PBEsol ΔSCF on r²SCAN geometries predicts that Mg substituting for Hf adjacent to Zr substituting for Hf in monoclinic HfO₂ (charge -2, atom: Mg with 7 O at 2.02 to 2.50 Å, part of the defect) (remark: such values missed their lab check, which had only other elements; the frozen core may make Mg's shifts 10 to 20% too large) has a Mg 2p binding energy minus that of magnesium substituting for hafnium in charge state -2 of 0.04 eV.